Computed values

CH2CH2NCH2* on Al-terminated Ni2Al3(10-11)
functional: rev-vdW-DF2
shortest C-Al distance (adsorbate C, surface Al): 2.06 angstrom
shortest N-Al distance (adsorbate N, surface Al): 1.97 angstrom
r(C–C) within the adsorbate: 1.55 angstrom
longest carbon-nitrogen bond length in the adsorbate: 1.51 angstrom

wurtzite GaN (space group No. 186), Ca_Ga-Mn_Ga complex, charge 0, spin 3/2, about Cs symmetry, nucleus: Ga with 4 N at 1.92 to 1.97 Å, 3.23 Å from the atom with the most spin, mean of 2 alike
functional: DD-PBE0 on HSE06 geometries
remark: the isotropic part lacks core polarization
⁶⁹Ga isotropic hyperfine coupling: 29.5 MHz
dipolar hyperfine coupling T(⁶⁹Ga) (A∥ = A_iso + 2T): 2.06 MHz

Cu (space group No. 225), Mo-Ti pair (Mo on Cu's site and Ti on Cu's site), supercell of 108 sites, pair distance 3.60 Å, ideal sites 3.57 Å apart, 4 shared host neighbours
functional: r2SCAN
V_rel(pair) − ΣV_rel(isolated defects): 0.1 Å3
maximum displacement d_max of the host atoms: 0.06 angstrom
Bader charge on Mo: 0.56 e
minimum Mo-Cu distance: 2.57 angstrom
offset Δr(Mo) from the lattice site: 0.01 angstrom
Bader charge on Ti: 1.41 e

monoclinic ZrO2 (space group P21/c), Ge on Zr's site next to a vacancy of O, charge +1, spin 1/2, on the O site with 3 Zr at a mean 2.09 Å, about C1 symmetry, nucleus: O with 1 Ge at 1.82 Å and 2 Zr at 2.07 to 2.18 Å, 1.82 Å from the atom with the most spin
functional: r2SCAN on HSE06 geometries
remark: this charge is never the stable one; in a test radical the isotropic part was over 25% off the all-electron value
isotropic ¹⁷O hyperfine constant A_iso: -44.1 MHz
anisotropic part b of the ¹⁷O hyperfine interaction (A∥ = a_iso + 2b): -12.2 MHz

3C-SiC, Ni_Si, 3C polytype, charge 0, spin 1, about Cs symmetry, nucleus: Si with 4 C at 1.88 to 1.90 Å, 3.1 Å from the atom with the most spin, mean of 2 alike
functional: HSE06
remark: the isotropic part lacks core polarization
weakest principal silicon-29 hyperfine coupling: -7.44 MHz
²⁹Si principal hyperfine coupling constant (intermediate in magnitude): -8.06 MHz
largest-magnitude principal component of A(²⁹Si): -9.33 MHz

all-amorphous Al2O3-on-In3GaZn2O8 stack, O atom (bonded to 3 Al at 1.79 to 1.92 Å; 2.7 Å from the defect's centre; 5.4 Å into the amorphous Al2O3 from the other interface) at an O vacancy with added F (charge +1; 5.1 Å into the amorphous Al2O3 from the interface) in a stack
functional: PBEsol ΔSCF on HSE06 geometries
remark: atoms' shifts narrowly missed their lab check; one small model of the interface
O 1s BE shift vs. the same atom without the defect: 0.75 eV
initial-state part of the defect-induced O 1s BE shift (same atom, with vs. without the defect): 0.83 eV
final-state (screening) contribution to the O 1s binding energy shift relative to the same atom in the defect-free structure: -0.08 eV

amorphous InGaZnO4 of low density (4.75 g/cm³), O atom (of those within 4 Å) whose 1s level changes most at an O vacancy holding two H (charge 0)
functional: HSE06 on r2SCAN geometries
remark: such values missed their lab check; a learned potential made the glass; some sites include a lasting rearrangement of the glass
site-averaged magnitude of C_Q for ¹⁷O (10 sites): 4.43 MHz
smallest absolute ¹⁷O NQCC (C_Q) of 10 oxygen sites: 2.41 MHz
unsigned ¹⁷O QCC (C_Q), max. over 10 sites: 5.63 MHz
1σ scatter of absolute ¹⁷O C_Q values over 10 sites: 1.17 MHz

bare TiN(100), Cl atom (in CH3Cl2Si; bonded to Si, and to Ti of the surface; one of 2 alike) of reacted SiMeCl3 (split into CH3Cl2Si (on Ti) and Cl (on Ti)), coverage 0.86 per nm²
functional: r2SCAN+rVV10
remark: other products may be lower
Cl–Si bond length: 2.23 angstrom
d(Cl–Ti_surf): 2.66 angstrom
vertical offset Δz from the highest non-H atom of the pre-adsorption surface: 2.6 angstrom

H-terminated Si(100)-(2×1) with one H per dimer atom, reaction Si-H* + Ta(OEt)5 → Si-Ta(OEt)4* + EtOH (ligand exchange on a hydrogen-ended surface), 1.18 nm² supercell
functional: HSE06-D3(BJ)//r2SCAN+rVV10
remark: not checked against measurements
reactant adsorption energy (negative if bound): -0.99 eV
reaction energy after byproduct desorption, relative to the separated reactants: 0.03 eV
energy change on going from infinitely separated reactants to surface-bound products, before any desorb: -0.46 eV
desorption energy of the gaseous byproduct: 0.49 eV

planar-constrained hexagonal h-GaN with 25% of the cations replaced by Zn and 8.33% by Mo, fully relaxed, single Ga32Zn12Mo4N48 SQS
functional: r2SCAN+rVV10
remark: not checked against measurements
lattice constant a: 3.336 angstrom
cell length c: 4.727 angstrom

O interstitial near the Al2O3/Al0.25Ga0.75N(0001) interface, Al0.25Ga0.75N(0001) Ga-face/amorphous Al2O3, interface 1, 3.8 Å into the Al2O3, bonds to 2 Al + 1 O (q = 0), to 3 Al (q = -2)
functional: HSE06
remark: one site in one model; this method missed its lab check
effective electron correlation energy, U_eff, of the defect in charge state -1: -0.33 eV

amorphous In-Ga-Zn-O (In:Ga:Zn = 10:1:1), O atom (bonded to 4 In; 3.77 Å from the defect) (the higher in shift of 2 such) at an O vacancy with one H 3.3 Å away (charge -1; as H on metal; the missing O was bonded to 2 Ga and 1 Zn; the metals nearest to the vacant site are Ga at 1.6 Å, In at 2.0 Å, Ga at 2.2 Å, Zn at 3.3 Å and In at 3.7 Å)
functional: r2SCAN
remark: not checked against measurements; a learned potential made the glass; it may ionize in a larger cell; metals trap two of the electrons, and in HSE06 such forms are almost never as stable as charge +1; includes a lasting rearrangement of the glass; without the cell's charged background, about 0.2 eV higher per unit of positive charge; with the core hole its sign may differ
initial-state ΔBE(O 1s) vs. the O mean in the defect-free film: -0.08 eV
O 1s BE shift (initial state only, same atom, defective minus pristine): 0.12 eV

amorphous InZnO_x (In/Zn = 1/5), O atom (bonded to 4 Zn at 1.92 to 2.04 Å) (the lower in coupling of 2 such), defect-free, melt-quenched sample 3
functional: r2SCAN with semicore states
remark: such values missed their lab check; a learned potential made the glass
C_Q (e²qQ/h) of ¹⁷O: -2.15 MHz

3-atom copper nucleus on the clean monoclinic WO3(001) surface, best structure from the search, no reaction with the substrate
functional: rev-vdW-DF2
remark: the same calculation in r2SCAN+rVV10 missed its lab check
energy gain per atom on clustering of isolated adatoms (positive if clustering is favourable): -0.38 eV
E_detach (one atom to an isolated adatom): -0.24 eV
E_form per atom (vs. bulk metal): 0.84 eV
E_bind per atom, free-atom reference (positive = stable): 2.75 eV

initially bare α-Al2O3(1-102), after replacing 6.6 O per nm² by S, 1.22 nm² surface cell
functional: r2SCAN+rVV10
remark: a rebuilt layer, which a real surface needn't reach
average Bader charge before modification on lifted surface Al bonded to 3 added S: 2.58 e
mean Bader charge after the modification, lifted surface Al bonded to 3 S of the added atoms: 2.43 e
initial mean length of the Al–O back bonds that survive modification, for surface Al that ends up lifted and bonded to 3 added S: 1.986 angstrom
Al–O bond length following modification, averaged over the intact back bonds of raised surface Al bonded to 3 added S: 1.918 angstrom

bare anatase TiO2(001), etch step (*Cl)2(*O)TiCl2 → the surface without it + TiCl4(g) (TiCl4 leaving; once the site has reacted with 4 HCl), 1.28 nm² surface cell
functional: ωB97M-V//r2SCAN+rVV10
remark: not checked against measurements; it's only for a move to another site; the surface is metastable, as it has a lower form
ΔE_rxn before desorption of the products: 1.10 eV

β-Si3N4(10-10) (NH2: 4.5 nm⁻², NH: 4.5 nm⁻²), band of the symmetric N-H stretch of hydrogen-bonded NH2 bonded to Si (4 modes per cell) at the reacting site before the step N-H* + Hf(NMe2)4 → N-Hf(NMe2)3* + HNMe2, cell area 1.3 nm²
functional: r2SCAN+rVV10
remark: such values missed their lab check in r2SCAN+rVV10
intensity-weighted average harmonic wavenumber: 3422 1/cm
harmonic wavenumber ν̃ of the deuterated analogue (D instead of H): 2479 1/cm

Al(CH3)Cl2 adsorbed on Al-terminated D023-ZrAl3(110)
functional: RPBE//rev-vdW-DF2
remark: the same calculation in rev-vdW-DF2 missed its lab check on binding energies
harmonic-oscillator adsorption free energy at 10 Pa, 200 °C: 0.20 eV
harmonic-oscillator adsorption free energy at 10 Pa, 300 °C: 0.46 eV
harmonic-oscillator adsorption free energy at 10 Pa, 400 °C: 0.71 eV

initially bare tetragonal SrTiO3(001), SrO-ended, after replacing 9.9 O per nm² by 2 F each, reaction O(surface) + 2 HF(g) → 2 F(surface) + H2O(g), 1.21 nm² cell
functional: r2SCAN+rVV10
remark: not checked against measurements; a rebuilt layer, which a real surface needn't reach
average ΔE of reaction over the coverage range from zero to the present coverage: -2.31 eV
average reaction energy from 7.4 per nm² to this coverage: -1.82 eV

amorphous InGaO_x (In/Ga = 2/1), In atom (bonded to 6 O at 2.06 to 2.42 Å), defect-free, melt-quenched sample 4
functional: LAK on r2SCAN geometries
remark: such values missed their lab check, which had only other elements; a learned potential made the glass; the sign means little, as η is near 1
indium-115 quadrupolar coupling C_Q: 243 MHz

polar orthorhombic (Pca21) Hf0.5Zr0.5O2, (101) film at -2% biaxial strain, one quasi-random Hf16Zr16O64 cell, uniform polarization reversal with oxygen crossing the cation planes, through Pbcm
functional: r2SCAN+rVV10
remark: this method missed its lab check; real films switch at far lower fields
ideal coercive field from the steepest point of the switching energy profile, forward: 13.8 MV/cm
intrinsic coercive field from the maximum slope of the switching path, backward: 13.9 MV/cm

vitreous LaAlO3, reaction Al-O + H2O → Al-OH + H-O of one molecule with one Al-O bond, Al–O scission at a site chosen as representative, 1.75 Å bond, target Al bound to 4 O, leaving-group O shared by 2 Al and 2 La at 85°, 121° and 126° to the cleaved bond
functional: r2SCAN on r2SCAN+rVV10 geometries
remark: barely checked against measurements; a learned potential made the glass; other bonds change too; probably about 0.2 eV too low, to judge by coupled cluster on molecules; the search is unsure in glasses with a metal; includes the molecule's move from another atom, where it may react more easily
energy barrier relative to the most stable pre-reaction complex at the bond: 0.67 eV

rock salt GaN with Ca on 8.33% of the cation sites and Sn on 8.33% of the cation sites, stress-free, one quasi-random Ga40Ca4Sn4N48 cell
functional: r2SCAN+rVV10
V per cation: 20.07 Å3

6-layer WSe2 film with layer sequence AbA BcB AbA BcB CaC AbA (anion sites in capitals, lettered from the bottom), stacking listed bottom to top, anions in uppercase
functional: r2SCAN+rVV10
remark: not checked against measurements
proportion of the conduction-band-edge state localised in layer 5 from the bottom: 8 %
proportion of the conduction-band-edge state localised in layer 6 from the bottom: 2 %